crystal & space group & system & functional & result \\
\hline
L12 MnNi3 & Pm-3m & Ga substituting for Ni, 1 in 24 & r2SCAN meta-GGA & density of states within about 0.4 eV of the Fermi level 0.618 states/eV per atom; spin polarisation near the Fermi level -29.25 %; largest spin moment on one atom 3.639 μB \\
Ta3Ge2 & #127 & neutral tantalum vacancy defect (6-fold site), 30 atoms per supercell & r2SCAN meta-GGA & mean outward shift of the defect site's first shell of neighbours -0.182 Å; largest shift of a host atom 0.266 Å \\
cubic Laves phase NbCo2 & - & - & r2SCAN+rVV10 & density of states within about 0.4 eV of the Fermi level 1.417 states/eV per atom \\
CoCuAl4 & #156 & neutral cobalt vacancy defect, 24-atom host supercell, chemical potentials taken from the elemental phases & r2SCAN meta-GGA & formation energy 1.45 eV \\
RhTeBr & #156 & two-dimensional structure, 1-layer slab & GW (G0W0 from r2SCAN) & calculated band gap 2.76 eV \\
TiMo2Al2 & - & film with its surfaces parallel to the (100) planes, roughly 10 angstroms thick, using the ordered phase's crystallographic axes, outermost aluminum atoms replaced by germanium & BEEF-vdW & work function 4.60 eV \\
PtAgCu6 & P4/mmm & neutral Pt-on-Ag antisite, 32-atom cell & HSEsol & density of states within about 0.4 eV of the Fermi level 0.190 states/eV per atom \\
RhZn15 & P312 & neutral Zn vacancy (site 2 of 5), 48-atom cell & r2SCAN meta-GGA & mean outward shift of the defect site's first shell of neighbours -0.058 Å; largest shift of a host atom 0.088 Å \\